Simulation summary

HSE06, with the vacuum from r2SCAN+rVV10 predicts that the (101̄0) surface of lithium hexafluorotitanate (Li₂TiF₆) [P3̄1m, No. 162] (against: InP) has an ionisation energy by HSE06 of 10.14 eV and an electron affinity by HSE06 of 3.26 eV.